DFT results

Sn8Se7S in Cm was studied in rev-vdW-DF2, where its mean separation ⟨d⟩ between sulfur and its 3 closest neighbors equals 2.685 Å and its mean separation ⟨d⟩ between selenium and its 3 closest neighbors equals 2.817 Å. AlGaS3 in Cm was studied in GGA-PBEsol, where its mean separation ⟨d⟩ between sulfur and its 3 closest neighbors equals 2.365 Å. Within PBE+D3(BJ), Bi2SeS2 in Pm is found to have a mean separation ⟨d⟩ between sulfur and its 3 closest neighbors of 2.801 Å and a mean separation ⟨d⟩ between selenium and its 3 closest neighbors of 2.934 Å. Within PBE+D3(BJ), W3NbS4Te4 in Pm is found to have a mean separation ⟨d⟩ between sulfur and its 3 closest neighbors of 2.424 Å. Ga4S3Te3 in Cm was studied in PBE+D3(BJ), where its mean separation ⟨d⟩ between sulfur and its 3 closest neighbors equals 2.504 Å. Ca2SeSO6 in Pmn21 was studied in GGA-PBE, where its mean separation ⟨d⟩ between sulfur and its 3 closest neighbors equals 1.559 Å. Within GGA-PBE, SnGe3S2Te2 in Pm is found to have a mean separation ⟨d⟩ between sulfur and its 3 closest neighbors of 2.559 Å. W2SeS3 in Cm was studied in PBE+D3(BJ), where its mean separation ⟨d⟩ between sulfur and its 3 closest neighbors equals 2.409 Å and its mean separation ⟨d⟩ between selenium and its 3 closest neighbors equals 2.534 Å. Sn2TeS2Se in Cm was studied in PBE+D3(BJ), where its mean separation ⟨d⟩ between sulfur and its 3 closest neighbors equals 2.609 Å and its mean separation ⟨d⟩ between tellurium and its 3 closest neighbors equals 2.895 Å.